{"formula": "InGaZnO4 with an amorphous structure", "case": "Ga atom (bonded to 5 O; to 4 O without the defect; 2.40 Å from the defect) at interstitial H (charge -1; as a hydroxyl; nearest metals Ga at 2.3 Å, Ga at 2.4 Å, Zn at 2.4 Å, In at 2.6 Å and Zn at 2.7 Å)", "xc": "r²SCAN", "remark": "not checked against measurements; a learned potential made the glass; it may ionize in a larger cell; metals trap two of the electrons, and in HSE06 such forms are almost never as stable as charge +1; includes a lasting rearrangement of the glass; without the cell's charged background, about 0.2 eV higher per unit of positive charge; with the core hole its sign may differ", "initial-state contribution to the Ga 1s binding energy shift from the average over Ga atoms in the defect-free film [eV]": 0.19, "Ga 1s BE shift (initial state only, same atom, defective minus pristine) [eV]": -0.37}
{"formula": "La2Zn5Sn", "sg": "Cmcm", "case": "r2SCAN structure, axes a < c < b", "xc": "r2SCAN+SOC", "ρ₀λ product along a (constant mean free path approximation) [×10⁻¹⁶ Ω m²]": 17.9, "ρ₀λ product along b (constant mean free path approximation) [×10⁻¹⁶ Ω m²]": 48.2, "product of bulk resistivity and electron mean free path for current along c, with constant mean free path [×10⁻¹⁶ Ω m²]": 30.9, "ρ×λ figure of merit (constant mean free path, from the isotropic average of the conductivity tensor) [×10⁻¹⁶ Ω m²]": 27.6}
{"formula": "bare NiSi(010), in the setting Pnma, whose b is the shortest axis", "case": "C atom (bonded to 3 H and N; one of 4 alike) of intact adsorbed SiH2(NMe2)2, coverage 0.89 per nm²", "xc": "r2SCAN+rVV10", "remark": "the thin slab distorts; the surface is metastable, as it has a lower form", "length of the shortest carbon–hydrogen bond [Å]": 1.09, "largest bonded C–H distance [Å]": 1.10, "bond length d(C-N) [Å]": 1.45, "vertical offset Δz from the highest non-H atom of the pre-adsorption surface [Å]": 4.2}
{"formula": "hexagonal indium arsenide", "sg": "P63mc", "case": "IDB*-type inversion domain boundary on the (10-10) plane, image separation of 30 Å", "xc": "HSE06 on r2SCAN geometries", "remark": "not checked against measurements; a shift away from the gap comes only from the repetition", "theoretical band gap reduction [eV]": -0.032, "valence band maximum relative to that of the perfect crystal [eV]": -0.011, "conduction band minimum relative to that of the pristine bulk [eV]": 0.021}
{"formula": "amorphous In-Ga-Zn oxide (In:Ga:Zn = 10:1:1)", "case": "In atom (bonded to 6 O; 3.65 Å from the defect) at an O vacancy (charge 0; the missing O was bonded to 4 In; nearest metals In at 1.9 Å, In at 2.1 Å, In at 2.3 Å, In at 2.3 Å and In at 3.4 Å)", "xc": "r²SCAN", "remark": "not checked against measurements; a learned potential made the glass; with the core hole its sign may differ", "initial-state contribution to the In 1s binding energy shift from the average over In atoms in the defect-free film [eV]": 0.09, "In 1s BE shift (initial state only, same atom, defective minus pristine) [eV]": -0.02}
{"formula": "the reactant complex of the gas-phase protolysis ZnCl2 + HCOOH → Zn(HCOO)Cl + HCl", "case": "singlet", "xc": "PW6B95-D3(BJ)//ωB97X-D3(BJ)", "remark": "not checked against measurements", "relative enthalpy ΔH at 298 K (isolated reactants taken as zero) [kJ/mol]": -73.8}
{"formula": "Ga-Zn-O in the amorphous phase (Ga:Zn at. ratio 5:1)", "case": "Ga atom (bonded to 4 O; 3.01 Å from the defect) at interstitial H (charge -1; as a hydroxyl; nearest metals Ga at 2.3 Å, Ga at 2.4 Å, Ga at 2.4 Å, Ga at 2.9 Å and Ga at 3.0 Å)", "xc": "LAK on r2SCAN geometries", "remark": "such values missed their lab check; a learned potential made the glass; metals trap two of the electrons, and in HSE06 such forms are almost never as stable as charge +1", "C_Q(⁷¹Ga) [MHz]": 35.3}
{"formula": "hexagonal indium nitride", "sg": "P63mc", "case": "V_N at the I1 basal-plane stacking fault on (0001), q = +1", "xc": "HSE06 on r2SCAN geometries", "remark": "not checked against measurements", "dopant segregation energy at the site closest to the fault plane, taken from the side of the polar fault with the lower dopant energy, negative values meaning segregation is favored [eV]": 0.043, "dopant segregation energy at the most favorable site near the fault, taken from the side of the polar fault with the lower dopant energy, negative values meaning segregation is favored [eV]": -0.005}
{"formula": "amorphous multicomponent oxide with In, Ga and Zn cations in a mole ratio of 3:1:1", "case": "In atom (neighbours O at 2.07, 2.16, 2.17 and 2.19 Å; H at 1.85 Å; nearest metal In at 3.13 Å; 1.85 Å from the defect) at an O vacancy holding two H (charge 0; as two H on metals; the missing O was bonded to 3 In; nearest metals In at 2.0 Å, In at 2.2 Å, In at 2.5 Å, Zn at 2.6 Å and In at 3.6 Å)", "xc": "r2SCAN ΔSCF", "remark": "not checked against measurements; a learned potential made the glass", "In 3d chemical shift in binding energy, referenced to the average of all In sites in the defect-free film [eV]": 0.45}
{"formula": "isolated system of one neutral molybdenum atom and one neutral tantalum atom", "case": "lowest-lying state found, central collision (b = 0), energy in the centre-of-mass frame", "xc": "scalar-relativistic r2SCAN", "remark": "not checked against measurements; lacks spin-orbit coupling, which matters here", "distance of closest approach at 1 eV [Å]": 1.680, "distance of closest approach at 3 eV [Å]": 1.626, "distance of closest approach at 10 eV [Å]": 1.512, "distance of closest approach at 30 eV [Å]": 1.357, "distance of closest approach at 100 eV [Å]": 1.143}
{"formula": "orthorhombic Ba3Ge5", "sg": "Cmcm", "case": "r²SCAN geometry, b < a < c setting", "xc": "HSE06 + Boltzmann transport with a constant mean free path", "remark": "the same calculation in r2SCAN missed its lab check; a component's sign depends on the scattering that is assumed", "ordinary Hall effect (OHE) coefficient in a weak a-axis magnetic field at 295 K (negative for electrons) [×10⁻¹⁰ m³/C]": 3.98, "weak-field ordinary Hall coefficient at 295 K with the magnetic field along the b axis [×10⁻¹⁰ m³/C]": 4.92, "weak-field ordinary Hall constant at 295 K for a c-axis field (positive if hole-like) [×10⁻¹⁰ m³/C]": -2.79, "directional mean of the ordinary Hall coefficient for ωcτ ≪ 1 at 295 K (RH < 0 for electrons) [×10⁻¹⁰ m³/C]": 2.04}
{"formula": "cubic antiperovskite La3AlN", "case": "r2SCAN-optimized geometry", "xc": "r2SCAN + Boltzmann transport with a constant mean free path", "remark": "this method missed its lab check; without dispersion, so weakly bound layers or chains may lie too far apart; the bands' parts of the mean Hall coefficient nearly cancel, so unequal scattering could change even its sign", "ordinary RH at 295 K (low-field limit, negative if electron-like) [×10⁻¹⁰ m³/C]": -1.55}
{"formula": "α-cristobalite SiO2(101) with 4.9 single silanols per nm², in which 4.9 OH per nm² have been replaced by F", "case": "reaction OH(surface) + HF(g) → F(surface) + H2O(g), periodic surface cell, 1.63 nm² in area", "xc": "HSE06//r2SCAN+rVV10", "remark": "not checked against measurements", "coverage-averaged reaction energy, 0 → this coverage [eV]": -0.36, "ΔEr averaged over the coverage interval starting at 3.7 nm⁻² and ending at this coverage [eV]": -0.34}
{"formula": "phosphosilicate glass (PSG) with P:Si = 1:8 (Si32P4O74 model)", "case": "reaction P=O + HF → P(F)-OH of one molecule with one P=O bond, at one 1.46 Å bond picked for a low transition state, with the attacked P bonded to 4 O, and the double bond's O to 1 P, at the transition state", "xc": "r2SCAN+rVV10", "remark": "the glass is a bond-switching model; other bonds change too; the highest of 2 saddles", "net Bader charge of the phosphorus atom under attack [e]": 3.78, "q_Bader(double-bond O) [e]": -1.42, "QTAIM charge of the molecule's F atom [e]": -0.82, "transferred-H Bader charge [e]": 0.68}
{"formula": "amorphous Si3N4 with 4.3 NH2 and 4.3 NH per 100 Å² of surface", "case": "inhibitor layer of methanesulfonic acid (bound by MeSO3H + NH2* → CH3SO3* + NH3), inhibitor coverage 0.9 nm⁻² (molecules), 1.16 nm² cell", "xc": "r2SCAN+rVV10", "remark": "one patch of a glass that a learned potential made; the slab has a lower form", "mean d_O-Si at the adsorbate-surface interface [Å]": 1.73, "mean net Bader charge of the largest adsorbed fragment per molecule [e]": -0.90, "shift in the slab cell's dipole moment on inhibitor coverage, relative to the uninhibited surface (positive end towards vacuum counted as positive) [e Å]": -0.17}
{"formula": "amorphous multicomponent oxide with In, Ga and Zn cations in a mole ratio of 1:2:1", "case": "O atom (bonded to 2 In and 2 Zn; 3.90 Å from the defect) at an O vacancy holding two H (charge 0; as two H on metals; the missing O was bonded to 1 In, 2 Ga and 1 Zn; nearest metals Zn at 1.9 Å, Ga at 2.0 Å, In at 2.2 Å, Ga at 3.0 Å and Ga at 3.2 Å)", "xc": "r²SCAN", "remark": "not checked against measurements; a learned potential made the glass; includes a lasting rearrangement of the glass; with the core hole its sign may differ", "initial-state contribution to the O 1s binding energy shift from the average over O atoms in the defect-free film [eV]": -0.12, "O 1s BE shift (initial state only, same atom, defective minus pristine) [eV]": -0.18}
{"formula": "vapor-phase conversion of Ta(CH3)3Cl2 and AlH3 into TaH(CH3)2Cl2 and AlH2(CH3) by exchange of ligands", "xc": "ωB97M-V//ωB97X-D3(BJ)", "remark": "not checked against measurements; one step's saddle wasn't found in DFT", "singlet TS enthalpy at 298 K with respect to the isolated reactants (step 2 of 2) [kJ/mol]": -46.6}
{"formula": "gaseous CrOF2", "case": "name: difluorooxochromium", "xc": "ωB97X-D3(BJ)", "harmonic wavenumber of normal mode 1 of 6 in order of increasing frequency [1/cm]": 178, "harmonic wavenumber of normal mode 2 of 6 in order of increasing frequency [1/cm]": 189, "harmonic wavenumber of normal mode 3 of 6 in order of increasing frequency [1/cm]": 258, "harmonic wavenumber of normal mode 4 of 6 in order of increasing frequency [1/cm]": 692, "harmonic wavenumber of normal mode 5 of 6 in order of increasing frequency [1/cm]": 757, "harmonic wavenumber of normal mode 6 of 6 in order of increasing frequency [1/cm]": 1140}
{"formula": "free-standing Hf0.5Zr0.5O2 slab (parent phase: polar orthorhombic Pca21, orientation: (111), cation layers: 5)", "case": "Ps along c, interleaved Hf and Zr atomic layers, double-sided HCl adsorption, 1 per side per 45 Å² cell", "xc": "LDA on r2SCAN+rVV10 geometries", "remark": "not checked against measurements; sensitive to the arrangement of H", "vacuum-level shift on going from the negatively to the positively polarised face [eV]": -1.45}
{"formula": "amorphous In-Ga oxide (In:Ga = 1:1)", "case": "O atom (bonded to 3 Ga at 1.85 to 2.08 Å), defect-free, quenched sample 1", "xc": "r2SCAN with semicore states", "remark": "such values missed their lab check; a learned potential made the glass", "¹⁷O quadrupolar coupling constant C_Q [MHz]": 5.43}
{"formula": "AlCl3/monoclinic WO3(001) adsorption system, bare surface", "case": "adsorbed without dissociation, 0.92/nm²", "xc": "HSE06-D3//r2SCAN+rVV10", "remark": "not checked against measurements; counts from the monomer, though the vapour can be largely dimers", "Ead (negative values indicate attraction to the surface) [eV]": -2.00}
{"formula": "orthorhombic Zr3Cu4Si4", "sg": "Immm", "case": "crystal structure from r²SCAN, cell edges a, b, c in order of increasing length", "xc": "r2SCAN+SOC + Boltzmann transport with a constant mean free path", "remark": "the same calculation in r2SCAN missed its lab check", "Hall carrier density at 295 K from the absolute value of the average Hall coefficient [×10²² cm⁻³]": 2.33, "μH/λ at 295 K (mean free path λ in nm) [cm²/Vs]": 1.47}
{"formula": "reactant complex (RC) of the oxidative addition Ru(CH2CHCHCH2)(CO)2(g) + HI(g) → RuH(CH2CHCHCH2)I(CO)2(g)", "case": "spin multiplicity 1", "xc": "ωB97M-V//ωB97X-D3(BJ)", "remark": "not checked against measurements", "relative enthalpy ΔH at 298 K (isolated reactants taken as zero) [kJ/mol]": -64.7}
{"formula": "Ni(CH3N(CH3)CH2CHN(CH3)CH3)Cl2 adsorbed on NiAl(110) terminated by both Al and Ni atoms", "xc": "rev-vdW-DF2", "remark": "some starts fell apart, so it may be short-lived", "length of the Ni–N bond in the adsorbed state [Å]": 2.09, "max. C-N bond length (adsorbate) [Å]": 1.51, "d_C–C of the adsorbed species [Å]": 1.53, "max. Ni-Cl bond length (adsorbate) [Å]": 2.49}